DFT results

formula	space group	case	method	remark	result
cubic Fe	Im-3m	B_i migration, ferromagnetic	PBEsol + harmonic transition-state theory on rescaled RPBE geometries and vibrations	the same calculation in RPBE missed its lab check on diffusivities; most of the impurity would be trapped at vacancies, so a measured diffusivity would be lower	base-10 logarithm of the diffusivity D (m²/s) at 100 °C -14.9; base-10 logarithm of the diffusivity D (m²/s) at 400 °C -11.3; base-10 logarithm of the diffusivity D (m²/s) at 800 °C -9.6; diffusion activation energy Q (from the slope of the Arrhenius plot at 400 °C) 0.61 eV; log10 of the diffusion pre-exponential factor D0 (m²/s) at 400 °C -6.7
hexagonal NbB2	P6/mmm	H_i migration, no tunneling, in the fastest direction, within the (001) plane	PBEsol + harmonic transition-state theory on rescaled r2SCAN geometries and vibrations	not checked against measurements; the real crystal is probably full of vacancies, unlike this ideal one; most of the impurity would be trapped at vacancies, so a measured diffusivity would be lower	base-10 logarithm of the diffusivity D (m²/s) at 100 °C -12.3; base-10 logarithm of the diffusivity D (m²/s) at 400 °C -9.8; base-10 logarithm of the diffusivity D (m²/s) at 800 °C -8.6; diffusion activation energy Q (from the slope of the Arrhenius plot at 400 °C) 0.42 eV; log10 of the diffusion pre-exponential factor D0 (m²/s) at 400 °C -6.6
MoN	Pnma	B migration by the interstitial mechanism, at rest B takes a site of N and pushes that atom out, in the slowest direction, along [100]	RPBE + harmonic transition-state theory on rescaled r2SCAN geometries and vibrations	not checked against measurements; most of the impurity would be trapped at vacancies, so a measured diffusivity would be lower	base-10 logarithm of the diffusivity D (m²/s) at 100 °C -38.3; base-10 logarithm of the diffusivity D (m²/s) at 400 °C -24.2; base-10 logarithm of the diffusivity D (m²/s) at 800 °C -17.7; diffusion activation energy Q (from the slope of the Arrhenius plot at 400 °C) 2.35 eV; log10 of the diffusion pre-exponential factor D0 (m²/s) at 400 °C -6.6
cubic AuAl2	Fm-3m	S_i migration, at rest S takes a site of Au and pushes that atom out	PBEsol + harmonic transition-state theory on rescaled r2SCAN geometries and vibrations	not checked against measurements; the lowest interstitial has a host atom off its site, which may take a high barrier to reach; in the undisturbed crystal it would dissolve less, bind to vacancies more strongly and perhaps move faster; most of the impurity would be trapped at vacancies, so a measured diffusivity would be lower	base-10 logarithm of the diffusivity D (m²/s) at 100 °C -15.2; base-10 logarithm of the diffusivity D (m²/s) at 400 °C -11.0; base-10 logarithm of the diffusivity D (m²/s) at 800 °C -9.1; diffusion activation energy Q (from the slope of the Arrhenius plot at 400 °C) 0.69 eV; log10 of the diffusion pre-exponential factor D0 (m²/s) at 400 °C -5.8
TiAl	P4/mmm	He migration by the interstitial mechanism, in the slowest direction, within the (001) plane	r2SCAN + harmonic transition-state theory	not checked against measurements; run without spin, though r2SCAN would give the crystal moments; most of the impurity would be trapped at vacancies, so a measured diffusivity would be lower	base-10 logarithm of the diffusivity D (m²/s) at 100 °C -10.2; base-10 logarithm of the diffusivity D (m²/s) at 400 °C -8.6; base-10 logarithm of the diffusivity D (m²/s) at 800 °C -7.8; diffusion activation energy Q (from the slope of the Arrhenius plot at 400 °C) 0.28 eV; log10 of the diffusion pre-exponential factor D0 (m²/s) at 400 °C -6.5
cubic RuSi	Pm-3m	He_i migration	r2SCAN+rVV10 + harmonic transition-state theory on rescaled r2SCAN geometries and vibrations	not checked against measurements; the barrier differs much at the rougher settings that chose the path; most of the impurity would be trapped at vacancies, so a measured diffusivity would be lower	base-10 logarithm of the diffusivity D (m²/s) at 100 °C -14.7; base-10 logarithm of the diffusivity D (m²/s) at 400 °C -11.0; base-10 logarithm of the diffusivity D (m²/s) at 800 °C -9.3; diffusion activation energy Q (from the slope of the Arrhenius plot at 400 °C) 0.61 eV; log10 of the diffusion pre-exponential factor D0 (m²/s) at 400 °C -6.4
hexagonal HfB2	P6/mmm	N_i migration, in the fastest direction, within the (001) plane	PBEsol + harmonic transition-state theory on rescaled r2SCAN geometries and vibrations	not checked against measurements; a lower path may have been missed	base-10 logarithm of the diffusivity D (m²/s) at 100 °C -23.3; base-10 logarithm of the diffusivity D (m²/s) at 400 °C -16.1; base-10 logarithm of the diffusivity D (m²/s) at 800 °C -12.7; diffusion activation energy Q (from the slope of the Arrhenius plot at 400 °C) 1.20 eV; log10 of the diffusion pre-exponential factor D0 (m²/s) at 400 °C -7.2
hexagonal Ti3SiC2	P63/mmc	O_i migration, at rest O takes a site of C and pushes that atom out, in the fastest direction, within the (001) plane	r2SCAN+rVV10 + harmonic transition-state theory on rescaled r2SCAN geometries and vibrations	not checked against measurements; the lowest interstitial has a host atom off its site, which may take a high barrier to reach; most of the impurity would be trapped at vacancies, so a measured diffusivity would be lower; reaching this path from the most stable site may cost more	base-10 logarithm of the diffusivity D (m²/s) at 100 °C -23.2; base-10 logarithm of the diffusivity D (m²/s) at 400 °C -15.8; base-10 logarithm of the diffusivity D (m²/s) at 800 °C -12.4; diffusion activation energy Q (from the slope of the Arrhenius plot at 400 °C) 1.23 eV; log10 of the diffusion pre-exponential factor D0 (m²/s) at 400 °C -6.6
an extra Cl atom in amorphous Ti37Al27C36	-	mean over cells, no tunneling	RPBE + harmonic transition-state theory on rescaled r2SCAN geometries and vibrations	not checked against measurements; a site's energy may be too low, if the glass itself settled; a most stable site has a host atom moved to another place, and a lower one may have been missed; mostly host atoms move at a saddle, so the prefactor is poor; the glass itself settled at a site, which makes this unsure; for H in metallic glasses such barriers are mostly above the measured ones; a learned potential made the glass; may be off by several orders of magnitude	lg(D/(m²·s⁻¹)) at 25 °C -47.9; lg(D/(m²·s⁻¹)) at 100 °C -39.6; lg(D/(m²·s⁻¹)) at 400 °C -25.1
tetragonal Ti2N	P42/mnm	He_i migration, in the fastest direction, along [001]	PBEsol + harmonic transition-state theory on rescaled r2SCAN geometries and vibrations	not checked against measurements; in at least one functional the barrier is too small to resolve; rough, as the barrier is comparable to kT	base-10 logarithm of the diffusivity D (m²/s) at 100 °C -7.5; base-10 logarithm of the diffusivity D (m²/s) at 400 °C -7.3; base-10 logarithm of the diffusivity D (m²/s) at 800 °C -7.3; diffusion activation energy Q (from the slope of the Arrhenius plot at 400 °C) 0.03 eV; log10 of the diffusion pre-exponential factor D0 (m²/s) at 400 °C -7.2
cubic ScAl	Pm-3m	S_i migration	r2SCAN + harmonic transition-state theory	not checked against measurements; the whole cell distorts at a saddle, so it may depend much on the cell's size; most of the impurity would be trapped at vacancies, so a measured diffusivity would be lower	base-10 logarithm of the diffusivity D (m²/s) at 100 °C -21.1; base-10 logarithm of the diffusivity D (m²/s) at 400 °C -14.4; base-10 logarithm of the diffusivity D (m²/s) at 800 °C -11.3; diffusion activation energy Q (from the slope of the Arrhenius plot at 400 °C) 1.12 eV; log10 of the diffusion pre-exponential factor D0 (m²/s) at 400 °C -6.0
cubic TiN	Fm-3m	C_i migration, at rest C takes a site of N and pushes that atom out	PBEsol + harmonic transition-state theory on rescaled r2SCAN geometries and vibrations	not checked against measurements; a lower path may have been missed; most of the impurity would be trapped at vacancies, so a measured diffusivity would be lower	base-10 logarithm of the diffusivity D (m²/s) at 100 °C -27.5; base-10 logarithm of the diffusivity D (m²/s) at 400 °C -18.3; base-10 logarithm of the diffusivity D (m²/s) at 800 °C -14.1; diffusion activation energy Q (from the slope of the Arrhenius plot at 400 °C) 1.52 eV; log10 of the diffusion pre-exponential factor D0 (m²/s) at 400 °C -6.9
cubic NiAl	Pm-3m	He_i migration	RPBE + harmonic transition-state theory on rescaled r2SCAN geometries and vibrations	not checked against measurements; rough, as the barrier is comparable to kT; most of the impurity would be trapped at vacancies, so a measured diffusivity would be lower	base-10 logarithm of the diffusivity D (m²/s) at 100 °C -7.4; base-10 logarithm of the diffusivity D (m²/s) at 400 °C -7.1; base-10 logarithm of the diffusivity D (m²/s) at 800 °C -7.0; diffusion activation energy Q (from the slope of the Arrhenius plot at 400 °C) 0.04 eV; log10 of the diffusion pre-exponential factor D0 (m²/s) at 400 °C -6.8
hexagonal ZrB2	P6/mmm	O_i migration, in the slowest direction, along [001]	PBEsol + harmonic transition-state theory on rescaled r2SCAN geometries and vibrations	not checked against measurements	base-10 logarithm of the diffusivity D (m²/s) at 100 °C -20.2; base-10 logarithm of the diffusivity D (m²/s) at 400 °C -14.3; base-10 logarithm of the diffusivity D (m²/s) at 800 °C -11.6; diffusion activation energy Q (from the slope of the Arrhenius plot at 400 °C) 0.97 eV; log10 of the diffusion pre-exponential factor D0 (m²/s) at 400 °C -7.1
orthorhombic ZrSi2	Cmcm	Cl_i migration, at rest Cl takes a site of Si and pushes that atom out, in the slowest direction, along [010]	r2SCAN+rVV10 + harmonic transition-state theory on rescaled r2SCAN geometries and vibrations	not checked against measurements; one saddle of the network is mostly a move of host atoms, with an assumed prefactor; most of the impurity would be trapped at vacancies, so a measured diffusivity would be lower; reaching this path from the most stable site may cost more	base-10 logarithm of the diffusivity D (m²/s) at 100 °C -40.8; base-10 logarithm of the diffusivity D (m²/s) at 400 °C -25.8; base-10 logarithm of the diffusivity D (m²/s) at 800 °C -19.0; diffusion activation energy Q (from the slope of the Arrhenius plot at 400 °C) 2.47 eV; log10 of the diffusion pre-exponential factor D0 (m²/s) at 400 °C -7.3
hexagonal Co	P63/mmc	C_i migration, ferromagnetic, in the slowest direction, along [001]	r2SCAN + harmonic transition-state theory on rescaled RPBE geometries and vibrations	the same calculation in RPBE missed its lab check on diffusivities; this functional tends to overestimate metals' moments	base-10 logarithm of the diffusivity D (m²/s) at 100 °C -30.8; base-10 logarithm of the diffusivity D (m²/s) at 400 °C -19.7; base-10 logarithm of the diffusivity D (m²/s) at 800 °C -14.6; diffusion activation energy Q (from the slope of the Arrhenius plot at 400 °C) 1.84 eV; log10 of the diffusion pre-exponential factor D0 (m²/s) at 400 °C -6.0
hexagonal Pd2Si	P-62m	He_i migration, in the slowest direction, along [001]	RPBE + harmonic transition-state theory on rescaled r2SCAN geometries and vibrations	not checked against measurements	base-10 logarithm of the diffusivity D (m²/s) at 100 °C -32.4; base-10 logarithm of the diffusivity D (m²/s) at 400 °C -20.4; base-10 logarithm of the diffusivity D (m²/s) at 800 °C -14.9; diffusion activation energy Q (from the slope of the Arrhenius plot at 400 °C) 1.98 eV; log10 of the diffusion pre-exponential factor D0 (m²/s) at 400 °C -5.6
tetragonal Ta4N5	I4/m	H_i migration, no tunneling, in the slowest direction, nearly isotropic	RPBE + harmonic transition-state theory on rescaled r2SCAN geometries and vibrations	not checked against measurements	base-10 logarithm of the diffusivity D (m²/s) at 100 °C -30.5; base-10 logarithm of the diffusivity D (m²/s) at 400 °C -19.4; base-10 logarithm of the diffusivity D (m²/s) at 800 °C -14.3; diffusion activation energy Q (from the slope of the Arrhenius plot at 400 °C) 1.84 eV; log10 of the diffusion pre-exponential factor D0 (m²/s) at 400 °C -5.6
cubic V	Im-3m	Cl_i migration	r2SCAN + harmonic transition-state theory	not checked against measurements; run without spin, though r2SCAN would give the crystal moments	base-10 logarithm of the diffusivity D (m²/s) at 100 °C -16.2; base-10 logarithm of the diffusivity D (m²/s) at 400 °C -12.0; base-10 logarithm of the diffusivity D (m²/s) at 800 °C -10.0; diffusion activation energy Q (from the slope of the Arrhenius plot at 400 °C) 0.69 eV; log10 of the diffusion pre-exponential factor D0 (m²/s) at 400 °C -6.8
single Cl atom inserted into amorphous Ta75Si25	-	mean over cells, no tunneling	r2SCAN + harmonic transition-state theory	not checked against measurements; a most stable site has a host atom moved to another place, and a lower one may have been missed; the glass itself settled at a site, which makes this unsure; for H in metallic glasses such barriers are mostly above the measured ones; a learned potential made the glass; may be off by several orders of magnitude	lg(D/(m²·s⁻¹)) at 25 °C -48.1; lg(D/(m²·s⁻¹)) at 100 °C -39.8; lg(D/(m²·s⁻¹)) at 400 °C -25.0
hexagonal MoC	P-6m2	F_i migration, on the way F takes a site of C and pushes that atom out, in the slowest direction, within the (001) plane	RPBE + harmonic transition-state theory on rescaled r2SCAN geometries and vibrations	not checked against measurements; most of the impurity would be trapped at vacancies, so a measured diffusivity would be lower	base-10 logarithm of the diffusivity D (m²/s) at 100 °C -39.4; base-10 logarithm of the diffusivity D (m²/s) at 400 °C -24.9; base-10 logarithm of the diffusivity D (m²/s) at 800 °C -18.1; diffusion activation energy Q (from the slope of the Arrhenius plot at 400 °C) 2.41 eV; log10 of the diffusion pre-exponential factor D0 (m²/s) at 400 °C -6.8
tetragonal MoSi2	I4/mmm	H_i migration, no tunneling, in the slowest direction, along [001]	r2SCAN+rVV10 + harmonic transition-state theory on rescaled r2SCAN geometries and vibrations	not checked against measurements	base-10 logarithm of the diffusivity D (m²/s) at 100 °C -15.8; base-10 logarithm of the diffusivity D (m²/s) at 400 °C -11.1; base-10 logarithm of the diffusivity D (m²/s) at 800 °C -9.0; diffusion activation energy Q (from the slope of the Arrhenius plot at 400 °C) 0.78 eV; log10 of the diffusion pre-exponential factor D0 (m²/s) at 400 °C -5.3
orthorhombic IrSi	Pnma	Cl_i migration, in the fastest direction, along [010]	PBEsol + harmonic transition-state theory on rescaled r2SCAN geometries and vibrations	not checked against measurements; the small cell strains the interstitial, raising its energy; the small cell strains the saddle, raising its energy; most of the impurity would be trapped at vacancies, so a measured diffusivity would be lower	base-10 logarithm of the diffusivity D (m²/s) at 100 °C -19.2; base-10 logarithm of the diffusivity D (m²/s) at 400 °C -13.8; base-10 logarithm of the diffusivity D (m²/s) at 800 °C -11.3; diffusion activation energy Q (from the slope of the Arrhenius plot at 400 °C) 0.89 eV; log10 of the diffusion pre-exponential factor D0 (m²/s) at 400 °C -7.1
an extra B atom in amorphous Ta36Si14N50	-	mean over cells, no tunneling	RPBE + harmonic transition-state theory on rescaled r2SCAN geometries and vibrations	not checked against measurements; the glass itself settled at a site, which makes this unsure; the glass itself settled at a saddle, which makes this unsure; a most stable site has a host atom moved to another place, and a lower one may have been missed; for H in metallic glasses such barriers are mostly above the measured ones; a learned potential made the glass; may be off by several orders of magnitude	lg(D/(m²·s⁻¹)) at 25 °C -49.6; lg(D/(m²·s⁻¹)) at 100 °C -41.0; lg(D/(m²·s⁻¹)) at 400 °C -25.7